First-principles data

- Ti5Nb2Mo2 (C2/m): r2SCAN meta-GGA orbital-resolved DOS at E_F for Ti 3d (eV⁻¹ per Ti atom) 1.34, orbital-resolved DOS at E_F for Nb 4d (eV⁻¹ per Nb atom) 0.89, orbital-resolved DOS at E_F for Mo 4d (eV⁻¹ per Mo atom) 0.63
- La₅S₇ (C2/m): r²SCAN+rVV10 second-order elastic constant C46 -3.9 GPa
- KAg₂FeV₂O₈ (P3̄): r²SCAN+U shifted to the HSE06 gap n(0) 2.16, ε_∞ 4.66, refractive index at 589 nm 2.26, long-wavelength Δn 0.057, birefringence at a wavelength of 589 nm 0.057, Abbe number V_d 14
- Zr₃Ru₃SiP₂ (P6̄2m): r2SCAN meta-GGA main component V_zz of the EFG tensor at Zr -4.59 ×10²¹ V/m², η_Q(Zr) 0.38, abs(C_Q) for Zr 19.5 MHz, frequency of the uppermost Zr NQR line 5.71 MHz, main component V_zz of the EFG tensor at Ru -3.87 ×10²¹ V/m², η_Q(Ru) 0.43
- HfTaFe (I4mm): r2SCAN meta-GGA (remark: metallic, and in good metals electrons carry most of the heat) Pugh's ductility index (B/G) 2.17, P-wave velocity V_P 4.33 km/s, shear-wave speed c_s 2.31 km/s, average sound velocity 2.59 km/s, Debye temperature T_D 301 K, κ_ph,min 0.76 W/(m K)
- SrMgAg₂Al₂ (P3̄m1): r2SCAN meta-GGA elastic shear modulus 33.4 GPa, Young's modulus E 83.6 GPa, Poisson ratio 0.25, volumetric mass density 4.70 g cm⁻³, bulk modulus (K) 54.5 GPa, universal elastic anisotropy index 0.58
- PbPaWO6 (P-31c): r²SCAN shifted to the HSE06 gap ordinary refractive index at 589 nm 3.40, refractive index for 589 nm light polarised parallel to the c-axis 2.09
- BaPt₂Al₉ (I4₁/amd): r2SCAN meta-GGA second-order elastic constant C11 182 GPa, second-order elastic constant C12 77.3 GPa, second-order elastic constant C13 59.7 GPa, second-order elastic constant C33 113 GPa, second-order elastic constant C44 45.8 GPa, second-order elastic constant C66 89.0 GPa